Simulation summary

Compound & Symmetry & Functional & Calculated direct band gap [eV] \\
\hline
SbAsTe$_{3}$ & C2/m, no. 12 & DFT-HSE06 & 0.64 \\